Computed values

Task: estimate the HSE06 ΔSCF on r2SCAN geometries result for S_O–Be_Ga in β-gallium oxide (charge +1, on the Ga site with 4 O at 1.84 to 1.87 Å and the O site with 3 Ga at 1.84 to 1.94 Å, atom: Be with 3 O at 1.60 to 1.65 Å and 1 S at 2.14 Å, part of the defect) (remark: such values missed their lab check, which had only other elements).
Answer: Be 1s core-level binding energy shift relative to substitutional Be on the Ga site in charge state -1 0.48 eV

Q: What does PBEsol on r2SCAN geometries give for Cd_Mo in MoP (molybdenum phosphide) (space group #187) (chemical potentials bounded by the elemental phases or spontaneous vacancy formation, competing compounds not considered) (remark: not checked against measurements)?
A: The heat of solution of bulk cadmium at the Mo-rich limit is 3.82 eV and the heat of solution of bulk cadmium at the P-rich limit is 2.30 eV.